Simulation summary

NbBr4 (C2/m), +3% biaxial strain in the (100) plane
functional: r²SCAN+D3(BJ)
energy difference ΔE with respect to the unstrained lattice: 6.613 meV atom⁻¹
direction-averaged in-plane stress σ_ip (positive for tension): 1.221 GPa

wurtzite GaAs, uniaxially strained by +1.5% along [0001]
functional: GFN1-xTB (tight binding)
energy difference ΔE with respect to the unstrained lattice: 1.787 meV atom⁻¹
uniaxial normal stress (compression negative): 1.561 GPa

tetragonal WGeSi (I4mm, #107), ε_biax = -3% in the (001) plane
functional: PET-OMat-S (machine-learned potential)
energy difference ΔE with respect to the unstrained lattice: 37.20 meV atom⁻¹
direction-averaged in-plane stress σ_ip (positive for tension): -14.10 GPa

Cd4HgS5 (P3m1), +1.6% uniaxial strain along [0001]
functional: PET-OMAD-S (machine-learned potential)
energy difference ΔE with respect to the unstrained lattice: 1.368 meV atom⁻¹
uniaxial normal stress (compression negative): 1.089 GPa

CrO (P42/mmc), +1.6% biaxial strain in the (001) plane
functional: CHGNet 0.3.0 (machine-learned potential)
energy difference ΔE with respect to the unstrained lattice: 2.296 meV atom⁻¹
direction-averaged in-plane stress σ_ip (positive for tension): 1.775 GPa

ZnIn2S4, sheet, +3% uniaxial strain along a shortest lattice vector
functional: PET-OMat-S (machine-learned potential)
energy difference ΔE with respect to the unstrained lattice: 3.899 meV atom⁻¹
in-plane uniaxial stress (+ tensile, − compressive): 2.307 N/m

hexagonal ordered Si0.5Ge0.5 (P-6m2, #187), uniaxially strained by -2% along [11-20]
functional: PET-OMat-S (machine-learned potential)
energy difference ΔE with respect to the unstrained lattice: 3.932 meV atom⁻¹
uniaxial normal stress (compression negative): -2.848 GPa

tetragonal Ga2NP (P-4m2, #115), uniaxially strained by -1.2% along [100]
functional: PET-MAD-S 1.6 (machine-learned potential)
energy difference ΔE with respect to the unstrained lattice: 1.400 meV atom⁻¹
uniaxial normal stress (compression negative): -2.294 GPa